## NaBiF4 (sodium bismuth tetrafluoride) (R-3m)
PBEsol+D3(BJ) results
ΔE_f: -2.64 eV per atom

## CsCl-type RuTi, (110) slab, slab thickness = 8.7 Å
r2SCAN meta-GGA results
remark: doubtful: it includes the strain energy of another functional's geometry
surface energy γ: 2.81 J/m^2